Computed values

[RPBE] a single Cu adatom on one layer of pseudomorphic Pt on Ru(0001) (remark: not checked against measurements; the added element's arrangement is assumed): adatom migration barrier for hopping in the most favourable direction = 0.115 eV